{"formula": "zinc-blende GeSi", "sg": "F-43m", "case": "Ni on Ge's site, ordered model, neutral", "xc": "r²SCAN", "remark": "rough, as its electronic state depends on the k-points", "distance from Ni to Si (the 2 nearest Si) [Å]": 2.22, "stretching force constant between Ni and Si (the 2 nearest Si) [eV/Å²]": 7.9, "distance from Ni to Si (the 3rd to 4th nearest Si) [Å]": 2.24, "stretching force constant between Ni and Si (the 3rd to 4th nearest Si) [eV/Å²]": 6.2}